{"formula": "AlN", "case": "Be substitutional on Al paired with a Be substitutional on Al, charge -1, spin 1/2, about Cs symmetry, nucleus: N with 1 Be at 1.84 Å and 3 Al at 1.86 Å, 2.75 Å from the atom with the most spin", "xc": "hybrid DFT (HSE06)", "isotropic ¹⁴N hyperfine coupling a [MHz]": 10.2, "axial ¹⁴N hyperfine coupling b (A∥ = a + 2b) [MHz]": 3.66, "quadrupole coupling eQVzz/h of ¹⁴N [MHz]": 0.45, "field-gradient asymmetry η": 0.32, "net spin on the atom (in its Voronoi cell) [electrons]": 0.068, "net s spin on the atom (in its PAW sphere) [electrons]": 0.004}
{"formula": "GaN", "case": "Ir substitutional on Ga, charge -1, spin 3/2, about C3v symmetry, nucleus: N with 3 Ga at 1.90 to 1.91 Å and 1 Ir at 2.14 Å, 2.14 Å from the atom with the most spin, mean of 3 alike", "xc": "hybrid DFT (HSE06)", "isotropic ¹⁴N hyperfine coupling a [MHz]": 7.61, "axial ¹⁴N hyperfine coupling b (A∥ = a + 2b) [MHz]": 1.32, "quadrupole coupling eQVzz/h of ¹⁴N [MHz]": 0.13, "field-gradient asymmetry η": 0.21, "net spin on the atom (in its Voronoi cell) [electrons]": 0.166, "net s spin on the atom (in its PAW sphere) [electrons]": 0.009}
{"formula": "h-BN", "sg": "P63/mmc, No. 194", "case": "B-on-N antisite paired with an Al substitutional on B, at the measured lattice, charge -1, spin 1/2, about Cs symmetry, nucleus: N with 2 B at 1.41 Å and 1 Al at 1.77 Å, 3.13 Å from the atom with the most spin, mean of 2 alike", "xc": "hybrid DFT (HSE06)", "isotropic ¹⁴N hyperfine coupling a [MHz]": 5.17, "axial ¹⁴N hyperfine coupling b (A∥ = a + 2b) [MHz]": 0.97, "quadrupole coupling eQVzz/h of ¹⁴N [MHz]": -1.90, "field-gradient asymmetry η": 0.08, "net spin on the atom (in its Voronoi cell) [electrons]": 0.016, "net s spin on the atom (in its PAW sphere) [electrons]": 0.002}